crystal, case, method, remark, result
V_O–2H complex near the interface of a-Al2O3 on a-InGaZnO4, 0.4 Å into the amorphous Al2O3 from interface 2, DFT-HSE06, one site in one model; not checked against measurements, binding energy (positive if bound) relative to 2 free H atoms (charge +1 before and after) 3.67 eV; binding energy (positive if bound) relative to 2 free H atoms (charge 0 before and after) 4.09 eV
Ga vacancy with added 2 H near the interface of amorphous SiO2 on amorphous InGaZnO4 (model 2), 2.4 Å into the amorphous InGaZnO4 from interface 1, DFT-HSE06, one site in one model; includes a wider rearrangement of the stack; the defect moves or rebonds away from this site; not checked against measurements, binding energy (positive if bound) relative to 2 free H atoms (charge +1 before and after) 8.02 eV; binding energy (positive if bound) relative to 2 free H atoms (Fermi level at mid-gap of amorphous InGaZnO4) 8.02 eV
V_O–2H complex near the interface of a-HfO2 on a-SiO2, 0.3 Å into the amorphous HfO2 from interface 1, DFT-HSE06, one site in one model; not checked against measurements, binding energy (positive if bound) relative to 2 free H atoms (charge +1 before and after) 4.12 eV; binding energy (positive if bound) relative to 2 free H atoms (charge 0 before and after) 5.06 eV; binding energy (positive if bound) relative to 2 free H atoms (Fermi level at the CBM of amorphous HfO2) 7.23 eV
V_O–2H complex near the interface of a-Al2O3 on a-InGaZn4O7, 2.2 Å into the amorphous InGaZn4O7 from interface 1, DFT-HSE06, one site in one model; a lower structure may be missing; not checked against measurements, binding energy (positive if bound) relative to 2 free H atoms (charge +2 before and after) 5.96 eV
an O vacancy with added 2 H near the interface of amorphous Al2O3 on amorphous InGa3Zn2O8, 2.6 Å into the amorphous InGa3Zn2O8 from interface 1, HISS, one site in one model; includes a wider rearrangement of the stack; a lower structure may be missing; not checked against measurements, binding energy (positive if bound) relative to 2 free H atoms (charge +2 before and after) 6.69 eV
V_In–2H complex near the interface of a-Al2O3 on a-In3GaZn2O8, 2.3 Å into the amorphous In3GaZn2O8 from interface 1, DFT-r2SCAN, one site in one model; the defect moves or rebonds away from this site; not checked against measurements, binding energy (positive if bound) relative to 2 free H atoms (charge +1 before and after) 9.54 eV
oxygen vacancy after addition of 2 H in the near-interface region of Al2O3 (amorphous) on In2O3(001) (bixbyite), 0.0 Å into the bixbyite In2O3 from interface 1, DFT-r2SCAN, one site in one model; the passivant doesn't stay bonded at the defect; a nearby site is lower; a lower state of another sort isn't counted; its depth differs with its charge; not checked against measurements, binding energy (positive if bound) relative to 2 free H atoms (Fermi level at the VBM of bixbyite In2O3) 7.21 eV
a Ga vacancy with added 2 H near the interface of amorphous HfO2 on amorphous InGa3Zn2O8, 3.0 Å into the amorphous InGa3Zn2O8 from interface 1, DFT-HSE06, one site in one model; includes a wider rearrangement of the stack; the passivant doesn't stay bonded at the defect; an unsure charge correction; not checked against measurements, binding energy (positive if bound) relative to 2 free H atoms (Fermi level at mid-gap of amorphous InGa3Zn2O8) 8.87 eV
Zn vacancy with 2 added H near the amorphous HfO2/amorphous InGaZn4O7 interface, 2.2 Å into the amorphous InGaZn4O7 from interface 1, DFT-HSE06, one site in one model; the defect moves or rebonds away from this site; includes a wider rearrangement of the stack; the passivant doesn't stay bonded at the defect; not checked against measurements, binding energy (positive if bound) relative to 2 free H atoms (charge +2 before and after) 8.95 eV; binding energy (positive if bound) relative to 2 free H atoms (Fermi level at the VBM of amorphous InGaZn4O7) 11.02 eV; binding energy (positive if bound) relative to 2 free H atoms (Fermi level at mid-gap of amorphous InGaZn4O7) 9.26 eV
V_O–2H complex near the interface of a-HfO2 on a-In3GaZn2O8, 0.5 Å into the amorphous In3GaZn2O8 from interface 2, HISS, one site in one model; not checked against measurements, binding energy (positive if bound) relative to 2 free H atoms (charge 0 before and after) 4.81 eV
an O vacancy with added 2 H near the interface of amorphous HfO2 on amorphous In2O3, 6.5 Å into the amorphous In2O3 from interface 1, DFT-HSE06, one site in one model; a lower structure may be missing; the passivant doesn't stay bonded at the defect; a nearby site is lower; a lower state of another sort isn't counted; includes a wider rearrangement of the stack; an unsure charge correction; not checked against measurements, binding energy (positive if bound) relative to 2 free H atoms (Fermi level at the VBM of amorphous In2O3) 11.88 eV; binding energy (positive if bound) relative to 2 free H atoms (Fermi level at mid-gap of amorphous In2O3) 9.85 eV; binding energy (positive if bound) relative to 2 free H atoms (Fermi level at the CBM of amorphous In2O3) 7.81 eV
Si vacancy with added 2 H near the interface of SiO2 on 4H-SiC(11-20), 2.3 Å into the 4H-SiC from interface 1, HISS, one site in one model; the defect moves or rebonds away from this site; not checked against measurements, binding energy (positive if bound) relative to 2 free H atoms (charge -1 before and after) 8.38 eV